rev-vdW-DF2 predicts that the surface reaction Pt(CH2CHCH2)* + O* = Pt* + CH2CH(CH2)O* on the (111) facet of Pt (remark: the saddle has no imaginary mode on a rigid slab; the saddle is only one stage's, and another may be higher; the barrier may be too low, as DFT didn't follow the whole path; DFT didn't follow the whole path) has a dTS(Pt-C), breaking bond of 2.33 Å, a C–O distance in the transition state, forming bond of 1.52 Å, a total net Bader charge of the adsorbed species in the TS geometry of -0.45 e and an E_ZPE(TS) − E_ZPE(IS) of -0.03 eV.